DFT results

r²SCAN+rVV10 gives the reaction O-H* + GaMe3 → O-GaMe2* + CH4 (first ligand exchange) on hydroxylated In₂O₃ (bixbyite) (111), 3.4 bridging OH/nm^2 (1.78 nm² cell) a Ga–O distance for the bond formed in the reaction, in the product of 1.99 Å.